First-principles data

IrRuRh3NiAl6 (Fmmm)
functional: PBE
mean separation ⟨d⟩ between iridium and its 8 closest neighbors: 2.599 Å